Simulation summary

According to r²SCAN+rVV10, ferroelectric t-PbTiO3(001) (P4mm) between (001)-oriented platinum plates with no voltage across them (17 cation planes thick, ending in TiO2, fcc Pt strained to fit the film, abrupt single-domain model, with Al in place of all the outermost cations at its top interface, polarized toward the top interface, at the interface that the polarization points away from) (remark: not checked against measurements) has an areal density of contacts from the film's O to the electrode's Pt of 13.3 per nm², a shortest length of contacts from the film's O to the electrode's Pt of 2.08 Å, a mean length of contacts from the film's O to the electrode's Pt of 2.08 Å, an areal density of contacts from the film's Ti to the electrode's Pt of 26.6 per nm², a shortest length of contacts from the film's Ti to the electrode's Pt of 3.02 Å and a mean length of contacts from the film's Ti to the electrode's Pt of 3.02 Å.